Computed values

Q: What does r²SCAN give for Ba3PCl3 (Pm-3m, #221)?
A: The ρ is 3.48 g/cc, the energy relative to competing phases is 42 meV atom⁻¹ and the E_coh is 4.26 eV atom⁻¹.

Task: estimate the r²SCAN result for Li3Cu2SbO6 (Fddd).
Answer: magnetic moment 0.00 μ_B/atom